DFT results

PET-OMAD-S+D3(BJ) (machine-learned potential) run on AlInSi2S6 (space group P312) finished: modulus of rigidity (Hill average) = 22.62 GPa, Young's modulus E in the Hill approximation = 56.10 GPa, ω_max(Γ) of the simulation cell = 607.2 cm⁻¹, alloy formation enthalpy from the P-31m parent compounds InSiS3 and AlSiS3 = 6.412 meV atom⁻¹, Poisson's ratio ν_H in the Hill approximation = 0.240
DFT-HSE06 run on TiCoNiZn (110) surface (space group F-43m), 4.1 Å thin film finished: mean density of states in a window of roughly ±0.2 eV centred on E_F = 0.469 states/eV per atom